Simulation summary

compound; system; theory; remark; total magnetic moment per cell [μ_B]; largest local spin magnetic moment μ_spin [μ_B]
A-type Y₂O₃; neutral Y self-interstitial, 30-atom cell; PBEsol; doubtful; 0.121; 0.015